Computed values

Na2MnGeS4 [I-4]; PET-OMat-S (machine-learned potential); G_Hill 7.42 GPa; Young's modulus E in the Hill approximation 20.62 GPa; max. Γ phonon freq. (computed cell) 382.3 cm-1; Poisson's ratio (Hill) 0.389; longitudinal sound velocity v_l (polycrystalline) 3.971 km/s; transverse elastic wave velocity in the polycrystal 1.691 km/s